Simulation summary

With HISS, we obtain for an interstitial O atom close to the interface between SiO2 and 4H-SiC(11-20) (d = 0.8 Å from interface 1 into a-SiO2, bonding: 2 Si (q = 0), 2 Si (q = -2)) (remark: one site in one model; includes a wider rearrangement of the stack; the defect moves or rebonds away from this site; not converged with the cell's size; its depth differs with its charge; the same calculation in HSE06 missed its lab check) an ε(0/-2) − E_VBM, 4H-SiC of 2.60 eV.